DFT results

(11-20) LaNiO<sub>6</sub>I surface (P312, trigonal), d<sub>slab</sub> = 7.8 Å | r2SCAN meta-GGA | surface energy 1.22 J/m2
zirconium copper silicide ZrCuSi<sub>2</sub> (P4/nmm, tetragonal), (100) slab, d<sub>slab</sub> = 7.4 Å | rev-vdW-DF2 (remark: doubtful: it includes the strain energy of another functional's geometry) | surface energy 2.15 J/m2
LaMnSi (P4/nmm), (100) surface, 10.0 Å film | rev-vdW-DF2 (remark: doubtful: it includes the strain energy of another functional's geometry) | surface energy 1.46 J/m2
barium rhodium boride BaRhB (P4/nmm, tetragonal), (100) slab, d<sub>slab</sub> = 9.7 Å | DFT (PBEsol) | surface energy 1.09 J/m2